Calculated properties

Compound & Space group & System & Functional & Remark & Result \\
\hline
SrSbSe₂F & P4/nmm & +2.4% biaxial strain parallel to (001) & SevenNet-l3i5+D3(BJ) (machine-learned potential) & - & E_strain 9.256 meV per atom; direction-averaged in-plane stress σip (positive for tension) 2.508 GPa \\
D022 VNi₃ & - & -0.5% uniaxial strain parallel to [001] & MEAM (force field) & - & E_strain 0.227 meV per atom; uniaxial stress σ (positive in tension) -1.193 GPa \\
SiSn & R3m & -3% biaxial strain parallel to (0001) & DFT-PBEsol & - & E_strain 23.14 meV per atom; direction-averaged in-plane stress σip (positive for tension) -4.776 GPa \\
Ge₉Si & R3m & +2% uniaxial strain parallel to [112̄0] & DFT (LDA) & - & E_strain 3.518 meV per atom; uniaxial stress σ (positive in tension) 2.511 GPa \\
HfZr₂TiN₄ & Pmm2 & ε_biax = +2% in the (001) plane, all other strains zero & PET-MAD-S 1.6 (machine-learned potential) & - & E_strain 16.91 meV per atom; direction-averaged in-plane stress σip (positive for tension) 11.49 GPa \\
CrMn₂GaN & P4/mmm & ε_biax = -3% in the (001) plane, all other strains zero & PET-OMat-S (machine-learned potential) & - & E_strain 28.85 meV per atom; direction-averaged in-plane stress σip (positive for tension) -16.26 GPa \\
WC & Fm-3m & -0.5% biaxial strain in the (110) plane & MACE-MPA-0 (machine-learned potential) & - & E_strain 0.686 meV per atom; direction-averaged in-plane stress σip (positive for tension) -2.185 GPa \\
MgZnO₂ & I4̄2d & -1% biaxial strain parallel to (100) & rigid-ion Morse (force field) & - & E_strain 0.549 meV per atom; direction-averaged in-plane stress σip (positive for tension) -0.763 GPa \\
Sn4P3 & R-3m & +1.5% uniaxial strain along [11-20], other dimensions held & MACE-MPA-0 (machine-learned potential) & - & E_strain 1.284 meV per atom; uniaxial stress σ (positive in tension) 1.138 GPa \\
Zr₂WMoN₄ & Cm & +1% biaxial strain parallel to (001) & PET-OMAD-S (machine-learned potential) & - & E_strain 3.821 meV per atom; direction-averaged in-plane stress σip (positive for tension) 5.482 GPa \\
Ga₃AlAs₃Sb & P3m1 & +1.2% biaxial strain parallel to (101̄0) & DFT-PBEsol & - & E_strain 2.410 meV per atom; direction-averaged in-plane stress σip (positive for tension) 1.455 GPa \\
Ba₃TiO₅ & I4/mcm & -1% biaxial strain parallel to (110) & PET-OMAD-S+D3(BJ) (machine-learned potential) & - & E_strain 1.471 meV per atom; direction-averaged in-plane stress σip (positive for tension) -1.453 GPa \\
gamma-lithium orthovanadate & - & -1.5% uniaxial strain parallel to [001] & PET-OMAD-S+D3(BJ) (machine-learned potential) & - & E_strain 0.277 meV per atom; uniaxial stress σ (positive in tension) -0.609 GPa \\
In₄NPAs₂ & Pm & -1.2% uniaxial strain parallel to [010] & GFN1-xTB (tight binding) & - & E_strain 0.645 meV per atom; uniaxial stress σ (positive in tension) -0.760 GPa \\
silica & C222₁ & -3% biaxial strain parallel to (100) & MACE-MPA-0 (machine-learned potential) & - & E_strain 8.640 meV per atom; direction-averaged in-plane stress σip (positive for tension) -2.978 GPa \\
ZrTi₃O₈ & C222 & -1.5% uniaxial strain parallel to [001] & DFT-PBEsol & - & E_strain 1.297 meV per atom; uniaxial stress σ (positive in tension) -2.200 GPa \\
CsSnBrI₂ perovskite & P4/mmm & +1.5% biaxial strain parallel to (001) & rev-vdW-DF2 & doubtful & E_strain 2.772 meV per atom \\
HfSi₂N₄ & Pm & -3% axial strain along [010] at fixed cross-section & DFT (LDA) & - & E_strain 13.69 meV per atom; uniaxial stress σ (positive in tension) -12.55 GPa \\
NiCu₉ & P6̄m2 & +2% uniaxial strain parallel to [112̄0] & EAM (force field) & - & E_strain 1.705 meV per atom; uniaxial stress σ (positive in tension) 2.186 GPa \\
Pb3Cd2Se5 & C2/m & +2% biaxial strain in the (001) plane, other dimensions held & MACE-MPA-0 (machine-learned potential) & - & E_strain 7.183 meV per atom; direction-averaged in-plane stress σip (positive for tension) 1.982 GPa \\
Cu2ZnSnO4 & P-3m1 & -1.5% biaxial strain in the (0001) plane & rigid-ion Morse (force field) & - & E_strain 4.349 meV per atom; direction-averaged in-plane stress σip (positive for tension) -3.631 GPa \\
ScInN₂ & R3̄m & -3.6% biaxial strain parallel to (0001) & DFT (LDA) & - & E_strain 47.26 meV per atom; direction-averaged in-plane stress σip (positive for tension) -18.97 GPa \\
InGaAlSb₃ & P3m1 & +1% uniaxial strain parallel to [11̄00] & PET-MAD-S 1.6+D3(BJ) (machine-learned potential) & - & E_strain 0.537 meV per atom; uniaxial stress σ (positive in tension) 0.612 GPa \\
WTiMoS₆ & - & two-dimensional crystal, uniaxial strain of -0.5% in the sheet plane, transverse to the shortest primitive vector & DFT-PBE & - & E_strain 0.294 meV per atom; 2D uniaxial stress σ (positive in tension) -0.558 N/m \\
In₆GaAs₇ & R3m & ε_biax = +1% in the (0001) plane, all other strains zero & DFT (LDA) & - & E_strain 2.454 meV per atom; direction-averaged in-plane stress σip (positive for tension) 1.415 GPa \\
Sn3GeSi2 & P3m1 & -0.5% biaxial strain in the (10-10) plane & DFT-PBE & - & E_strain 0.579 meV per atom; direction-averaged in-plane stress σip (positive for tension) -0.560 GPa \\
hexagonal tungsten mononitride & P6̄m2 & -0.8% biaxial strain parallel to (0001) & SevenNet-l3i5 (machine-learned potential) & - & E_strain 2.610 meV per atom; direction-averaged in-plane stress σip (positive for tension) -5.085 GPa \\
rock-salt TaC & Fm-3m & +2% uniaxial strain along [111] & PET-MAD-S 1.6 (machine-learned potential) & - & E_strain 3.224 meV per atom; uniaxial stress σ (positive in tension) 4.812 GPa \\
TaNbAsP & Cm & -1.5% uniaxial strain parallel to [010] & PET-OMAD-S (machine-learned potential) & - & E_strain 2.164 meV per atom; uniaxial stress σ (positive in tension) -2.910 GPa \\
Ca₄ZnO₅ & I4/mmm & +3% uniaxial strain parallel to [001] & rigid-ion Morse (force field) & - & E_strain 7.910 meV per atom; uniaxial stress σ (positive in tension) 6.158 GPa \\
HfSSe & - & two-dimensional crystal, biaxially strained in plane by +0.8% & DFT (r2SCAN) & - & E_strain 1.391 meV per atom; average in-plane stress (tensile positive) 0.764 N/m \\
niobium phosphide & I4₁md & +1% biaxial strain parallel to (001) & revPBE & - & E_strain 3.294 meV per atom; direction-averaged in-plane stress σip (positive for tension) 3.477 GPa \\